First-principles data

With DD-RSH-CAM, we obtain for Pb on Ga's site in GaAl7N8 (Cm) (an ordered alloy) (remark: a charge may not be stable; this method missed its lab check on levels) a ZPL energy for hole capture by the 0 charge state of 4.12 eV, a structural relaxation energy after a defect of charge 0 captures a hole of 0.87 eV, an average phonon energy ⟨ħω⟩ for hole trapping at a defect of charge 0 of 76 meV, a lower bound to the Huang-Rhys S factor for hole capture at a centre in charge state 0 of 11.5, a classical activation barrier to radiationless hole capture at a centre of charge 0 of 3.03 eV and a PL band maximum ħω_max for radiative capture of a VBM hole in charge state 0 of 3.25 eV.
With r2SCAN+rVV10, we obtain for a T-phase (P4mm) PbZr0.5Ti0.5O3 (001) layer between two grounded Ag (001) contacts (16 cation planes thick, ending in (Zr,Ti)O2 below and PbO above, ordered alloy, fcc Ag strained to fit the film, single domain, polarized away from the top interface, planes counted from the interface that the polarization points away from) (remark: not checked against measurements; an interface reacted) a layer-resolved density of states at EF for cation layer 1 of 0.046 per eV per cation, a layer-resolved density of states at EF for cation layer 2 of 0.014 per eV per cation, a layer-resolved density of states at EF for cation layer 3 of 0.0013 per eV per cation, a layer-resolved density of states at EF for cation layer 4 of 0.00054 per eV per cation, a layer-resolved density of states at EF for cation layer 5 of 4.9e-05 per eV per cation and a layer-resolved density of states at EF for cation layer 6 of 2.3e-05 per eV per cation.
Calculations on a top Cu atom (originally bonded to 3 O) carrying 2 Cl and 2 PMe3 (the surface has 2 H on its O atoms) on CuO (111) surface, no adsorbates (1.39 nm² cell) with r2SCAN+rVV10 (remark: a state is an ion pair, not a neutral adsorbed molecule; a state may be metastable; an electron also moves, which the equation doesn't show; r2SCAN+rVV10 distorts this crystal's cell) yield a QTAIM charge of the Cu atom of 0.45 e, a total ligand charge by Bader partitioning of -0.85 e, a displacement of the Cu atom away from the surface of 3.28 Å and a CN of Cu to the surface (remaining bonds, excluding ligands) of 0.
With LAK ΔSCF on r2SCAN geometries, we obtain for a Zn atom (with a share of the trapped electrons; neighbours O at 2.02, 2.06 and 2.09 Å; nearest metal Ga at 2.52 Å; 1.53 Å from the defect) at an O vacancy (charge 0; the missing O was bonded to 2 Ga and 1 Zn; nearest metals Zn at 1.5 Å, Ga at 1.6 Å, Ga at 2.5 Å, Zn at 3.0 Å and Ga at 3.3 Å) in amorphous Ga-Zn oxide (Ga:Zn = 1:1) (remark: not checked against measurements; a learned potential made the glass) a Zn 2p core-level shift (CLS) from the mean Zn binding energy in the pristine film of 0.26 eV.
Calculations on the etch step (*N)2(*NH)Si(NH2) + HF(g) + MeOH(g) → (*N)2(*NH)SiF + CH3OH(g) + NH3(g) (HF replacing NH2, with MeOH as the proton's relay) on β-phase Si3N4(0001) with mixed surface termination, 6.0 NH2 plus 6.0 NH per nm² (1.50 nm² cell) with ωB97M-V//r2SCAN+rVV10 (remark: r2SCAN+rVV10 missed its lab check on barriers; other bonds change too) yield an intrinsic barrier from the adsorbed state of 1.01 eV.
With HSE06, we obtain for Sn on Ga's site next to interstitial H in wurtzite GaN (P63mc) (net spin 0 μB at charge +2 and 1 μB at charge +1, in a metastable form at charge +2) (remark: one charge is never the lowest (negative U); the pair isn't bound at some charges; one vibration describes it poorly; from an extrapolated curve; such barriers missed their lab check, and real ones can be far lower) a classical barrier for electron capture at charge state +2 (configuration-coordinate diagram) of 0.25 eV, an electron capture barrier from Marcus theory (initial charge state +2) of 0.08 eV and a Marcus barrier height for hole trapping at the defect with charge +1 of 0.08 eV.
Calculations on the gas-phase ion-pair formation e⁻ + CoEt(CO)4 → Co(CO)4⁻ + C2H5⁺ + e⁻ with r2SCAN-D4//ωB97X-D3(BJ) (remark: not checked against measurements; the double hybrid and the other functionals disagree) yield a thermochemical threshold Eth(0 K) of 6.79 eV.
Calculations on the transition state of the gas-phase protolysis Zr(N(CH3)2)4 + CH3OH → Zr(N(CH3)2)3(CH3O) + HN(CH3)2 (singlet path) with ωB97X-D3(BJ) yield a modulus of the imaginary frequency ω‡ of 317 1/cm and a Σq_Hirshfeld (atoms of reactant 1) of -0.02 e.
With r2SCAN, we obtain for hydrogen in an interstitial position paired with a tin-on-hafnium substitution in monoclinic hafnium oxide (P21/c) (net spin 0 μB at charge +1 and 1 μB at charge 0) (remark: one charge is never the lowest (negative U); the host also self-traps holes; such barriers missed their lab check, and real ones can be far lower) a classical hole capture barrier at charge 0 from the configuration coordinate diagram of 1.37 eV.
Calculations on an interstitial Pt atom in amorphous hydrogenated silicon carbonitride, a-SiCN:H, containing 39 at.% H (charge 0, mean over cells) with HSE06 on r2SCAN geometries (remark: not checked against measurements; the glass is a bond-switching model; a lower path may be missing) yield an overall barrier to travel 10 Å from the most stable position of 2.98 eV.
With r2SCAN with HSE06 band edges, we obtain for a rhenium-on-aluminum substitution in ordered In0.125Al0.875N (Cm) (an ordered alloy, on the 4b site with 4 N neighbours at a mean 1.90 Å) a lowest value of q among the stable charge states of -1 e.
Calculations on an ordered monolayer of the carboxylic acid C12H22O2 (R-COOH → RCOO* + ½ H2, R = undec-10-enyl) on (111) face of bare iridium (5.24 molecules per nm², 1 per cell) with r2SCAN+rVV10 on rev-vdW-DF2 geometries (remark: this kind of calculation missed its lab check; such changes were mostly too negative) yield a coating-induced work function change of -1.87 eV.
With r2SCAN+rVV10, we obtain for an antipolar o-Hf0.5Zr0.5O2 (011) film (Pbca, freestanding, 12 cation layers thick) (indexed on a 10.0 × 5.2 × 5.1 Å cell, Hf and Zr in alternate planes, bare) (remark: not checked against measurements) an average bond length in cation layer 1 from the surface with the higher vacuum level of 2.042 Å, an average bond length in cation layer 2 from the surface with the higher vacuum level of 2.135 Å, an average bond length in cation layer 3 from the surface with the higher vacuum level of 2.146 Å, an average bond length in cation layer 4 from the surface with the higher vacuum level of 2.143 Å, an average bond length in cation layer 5 from the surface with the higher vacuum level of 2.142 Å and an average bond length in cation layer 6 from the surface with the higher vacuum level of 2.142 Å.
With PBEsol ΔSCF on r2SCAN+rVV10 geometries, we obtain for a surface Ti atom (bonded to 6 Si, and to N, O and C of the adsorbate; level with the adsorbate-free surface's top heavy atom) beside reacted Co(CO)3(NO) (split into C3CoO3 (on Si and Ti), N (on Si and Ti) and O (on Si and Ti)) on bare C54-phase TiSi2(001) (coverage 0.64 per nm²) (remark: its lab check passed, but had no case like this; the thin slab distorts; the surface is metastable, as it has a lower form; its calibration, in a metal, may not carry over; other products may be lower) a binding energy of the Ti 2p3/2 photoemission line (zero at the Fermi level, calibrated using one measured line) of 454.04 eV.
With rev-vdW-DF2, we obtain for outward B diffusion at ZrSi2(021) (Si-terminated) (axes c < a < b, 1.6 B atoms/nm², from its most stable site 2.58 to 5.16 Å deep to that up to 2.58 Å deep) (remark: not checked against measurements; metastable, as a structure with a displaced host atom lies lower; the saddle leads to a state with a displaced host atom) an overall barrier height excluding zero-point energy of 0.62 eV, a ZPE correction to the activation energy of -0.01 eV and a frequency prefactor evaluated at 300 °C of 4.5e+12 s⁻¹.
With rev-vdW-DF2 on r2SCAN+rVV10 geometries, we obtain for the reaction Ge-Se + CH3OH → Ge-OCH3 + H-Se of one molecule with one Ge-Se bond in GeSe with an amorphous structure (at one 2.58 Å bond picked as typical, with the attacked Ge bonded to 2 Se and 1 Ge, and the leaving Se to 3 Ge at angles of 92° and 93° to the bond) (remark: the same calculation in r2SCAN+rVV10 missed its lab check on reaction energies; a learned potential made the glass; other bonds change too; includes a lasting rearrangement of the glass) an overall reaction energy from the free gas molecule and guest-free glass to the product (negative if downhill) of 1.71 eV.
With r2SCAN+rVV10 with HSE06 band edges, we obtain for F on Sb's site in Al4Sb3As (P-43m) (an ordered alloy) (remark: spin-orbit coupling matters here, and is left out; a charge may not be stable) a (2+/0) CTL above the VBM of 0.29 eV, a (2+/0) CTL below the CBM of 1.13 eV, a (0/2−) CTL above the VBM of 1.39 eV and a (0/2−) CTL below the CBM of 0.04 eV.
Calculations on the band of the Si-O stretch of OH bonded to Hf and Si (one mode per cell) at the reacting site after the step O-H* + O-Hf(OH)3* → (O)2Hf(OH)2* + H2O (earlier: HfCl4 binds at O-H and loses Cl as HCl, then H2O replaces the grafted group's Cl with OH, releasing HCl (three times)) on amorphous SiO2 with a surface OH density of 4.1 nm⁻² (1.5 nm² cell) with r2SCAN+rVV10 (remark: such values missed their lab check in r2SCAN+rVV10; one small patch, and a learned potential made the glass; the product may have lower forms) yield a harmonic vibrational frequency of 868 1/cm and a vibrational wavenumber in the harmonic approximation with hydrogen exchanged for deuterium of 883 1/cm.
Calculations on the reaction S-H* + InMe3 → S-InMe2* + CH4 (first ligand exchange) on zinc-blende ZnS(110) at full H2S coverage (one per top Zn), one third dissociatively adsorbed as SH and H (1.22 nm² cell) with ωB97M-V//r2SCAN+rVV10 (remark: r2SCAN+rVV10 missed its lab check on barriers) yield a forward reaction barrier from the adsorbed state of 0.46 eV, a saddle-point energy relative to the separated reactants of -0.50 eV, a reverse barrier from the adsorbed products of 2.37 eV and a ΔE‡_overall, largest rise from any state to a subsequent one, desorption step included of 0.46 eV.
Calculations on the reaction CH3CCH3* → CH3CCH2* + H* on Mo/Si-terminated tetragonal MoSi2(110) with harmonic transition-state theory on rev-vdW-DF2 (remark: this method missed its lab check on barriers) yield a 200 °C forward rate constant, log10(k/s⁻¹) of 6.9, a 300 °C forward rate constant, log10(k/s⁻¹) of 7.9, a 400 °C forward rate constant, log10(k/s⁻¹) of 8.7 and a log10 kb (s⁻¹ per site, unit coverages) at 300 °C of 6.8.
With r2SCAN, we obtain for a Zn atom (bonded to 4 O; 3.96 Å from the defect) at interstitial H (charge +1; as a hydroxyl; nearest metals Zn at 2.4 Å, Zn at 2.5 Å, Zn at 2.7 Å, In at 2.8 Å and Zn at 3.0 Å) in amorphous In-Zn oxide (In:Zn = 1:3) (remark: such values missed their lab check; a learned potential made the glass) a ⁶⁷Zn NQCC (C_Q) of 17.6 MHz and an EFG tensor asymmetry of 0.51.
Calculations on a single interstitial Ir atom in a-HfAl2O5 (charge +2, Fermi level at mid-gap, mean over cells' lowest sites) with DD-PBE0 on r2SCAN geometries (remark: not checked against measurements; a learned potential made the glass; the glass settled further in some cells) yield a solution energy referenced to the isolated Ir atom of -3.79 eV.
With DD-PBE0 on HSE06 geometries, we obtain for a vacancy on the oxygen sublattice paired with a sodium-on-magnesium substitution in magnesium oxide (MgO) (Fm-3m) (charge 0, spin 1/2, about C4v symmetry, nucleus: Mg with 5 O at 2.03 to 2.09 Å, with the most spin) a ²⁵Mg nuclear quadrupole coupling constant of 5.18 MHz and a Voronoi spin population of the atom of 0.158 electrons.
With r2SCAN, we obtain for an O atom (bonded to 3 In; 2.97 Å from the defect) at interstitial H (charge -1; as H on metal; nearest metals In at 1.8 Å, Ga at 2.3 Å, In at 2.9 Å, In at 2.9 Å and In at 3.7 Å) in amorphous In-Ga-Zn oxide (In:Ga:Zn = 10:1:1) (remark: such values missed their lab check; a learned potential made the glass; usually not the lowest form at this charge) a nuclear quadrupole coupling constant C_Q of ¹⁷O of 4.40 MHz and an EFG tensor asymmetry of 0.56.
With RPBE on rescaled r2SCAN geometries, we obtain for a freestanding 1.16-nm-thick (111)-oriented thin film of titanium aluminide (TiAl) (P4/mmm) (indices of the four-atom cell, 5 atomic layers, 300 K, current along [1-10]) (remark: not checked against measurements) a width-normalized ballistic conductance at ΔEF = -0.2 eV of 8.44 G₀/nm, a width-normalized ballistic conductance at ΔEF = -0.1 eV of 8.21 G₀/nm, a width-normalized ballistic conductance at ΔEF = +0.1 eV of 7.29 G₀/nm and a width-normalized ballistic conductance at ΔEF = +0.2 eV of 7.33 G₀/nm.
With HSE06 on r2SCAN geometries, we obtain for an In atom (neighbours O at 2.03, 2.06, 2.10 and 2.13 Å; nearest metal Zn at 2.96 Å; 4.64 Å from the defect) at an O vacancy holding one H (charge 0; as H on metal; the missing O was bonded to 1 Ga and 3 Zn; nearest metals Zn at 1.6 Å, Ga at 1.8 Å, Zn at 2.2 Å, Zn at 2.7 Å and Zn at 3.5 Å) in a-In–Ga–Zn–O with cation ratio In:Ga:Zn = 1:3:6 (remark: not checked against measurements; a learned potential made the glass; this method's Ga and In couplings were 30 to 70% too small in two measured radicals; the isotropic part lacks core polarization; this form is never the stable one in HSE06) an isotropic hyperfine interaction with the indium-115 nucleus of 178 MHz, a ¹¹⁵In hyperfine coupling tensor principal component (smallest in magnitude) of 174 MHz, an intermediate-magnitude principal value of the ¹¹⁵In hyperfine tensor of 175 MHz and a principal ¹¹⁵In hyperfine coupling constant of greatest magnitude of 185 MHz.
With PBEsol ΔSCF on r2SCAN+rVV10 geometries, we obtain for a Zr atom (bonded to 4 Cl, and to 2 O of the surface) of intact adsorbed ZrCl4 on AlN(10-10), with one OH on each top Al and one H on each top N (coverage 1.08 per nm²) (remark: its lab check passed, but had no case like this; the surface is metastable, as it has a lower form; its calibration, in a metal, may not carry over; less sure for a transition metal in a compound) a binding energy Eb of the zirconium 3d5/2 level with respect to the vacuum level of the surface without adsorbates (calibrated to one measured line) of 186.70 eV.
Calculations on a Cl atom (bonded to P and In of the surface) of reacted ClF3 (split into Cl (on In and P), 2 × F (on In) and F (on P)) on bare (110) face of InP (coverage 0.68 per nm²) with r2SCAN on r2SCAN+rVV10 geometries (remark: other products may be lower) yield a ground-state Bader charge of Cl of -0.55 e, a final-state partial charge on Cl from Bader analysis, including the charge of the core hole of 0.05 e and a Bader electrons gained by the adsorbate upon core-hole creation (overestimates the charge transfer) of 0.37.
With r2SCAN with a full core hole, we obtain for an O atom (neighbours Ga at 1.87 Å (which has 4 O), Ga at 1.88 Å (5 O), Ga at 1.91 Å (5 O)) in amorphous In-Ga mixed oxide with a molar In-to-Ga ratio of 1:5 (defect-free, quenched sample 7, 1 eV broadening, energy scale calibrated to ZnO's measured peak) (remark: such values missed their lab check; a learned potential made the glass) an oxygen K-edge photoabsorption onset (defined by σ reaching 0.25 Mb) of 532.81 eV, a centroid energy of the O K-edge absorption spectrum between 528 and 548 eV of 538.98 eV, an oxygen K-edge absorption peak energy (1st of 3 peaks) of 534.7 eV, an O K-edge absorption peak energy (2nd of 3 peaks) of 541.4 eV and an O K-edge photoabsorption peak location (no. 3 of 3) of 544.7 eV.
Calculations on hexagonal 2H-MoTe2 (P63/mmc) with Te sites 2.08% occupied by Br (5.4×10²⁰ dopants/cm³) (bulk layered crystal, periodic array of neutral dopants, at the undoped r2SCAN+rVV10 lattice, site symmetry m, no spin-orbit coupling) with LAK on r2SCAN+rVV10 geometries (remark: not checked against measurements; another form is close in energy, and other methods may prefer it) yield a computed VBM-referenced mean energy of the in-gap impurity band (IB) for majority spin of 0.52 eV, a computed lower edge of the majority-spin in-gap impurity band relative to the VBM of 0.41 eV, a computed energy above Ev of the top of the majority-spin impurity band in the band gap of 0.58 eV, an occupation of the spin-up (majority) impurity band in the bandgap of 100 %, a degree of localisation on Br of the majority-spin impurity band in the gap of 3 % and a weight of the majority-spin in-gap impurity band on the neighbors of Br of 55 %.
Calculations on the ligand transfer F* + TiCl4 → Cl* + TiFCl3, which hands Cl to a top Sc atom (originally bonded to 5 F) on ScF3(100), fivefold site (1.62 nm² cell) with transition-state theory on r2SCAN+rVV10 (remark: this method missed its lab check on barriers; a higher saddle may lie on the way; a lower path may exist; the products lie above the transition state) yield a lg(k/s⁻¹) at 150 °C, reactant already adsorbed of 4.0, a lg(k/s⁻¹) at 250 °C, reactant already adsorbed of 5.8 and a lg(k/s⁻¹) at 350 °C, reactant already adsorbed of 7.0.
With PBEsol on HSE06 geometries, we obtain for a carbon-on-silicon antisite paired with an aluminum-on-silicon substitution in 3C-silicon carbide (F-43m) (3C polytype, charge 0, spin 1/2, about Cs symmetry, nucleus: Si with 4 C at 1.86 to 1.94 Å, 1.94 Å from the atom with the most spin, mean of 2 alike) (remark: the isotropic part lacks core polarization) a ²⁹Si a_iso of 12.8 MHz and an axial component b of the ²⁹Si hyperfine tensor (A∥ = a + 2b) of -1.00 MHz.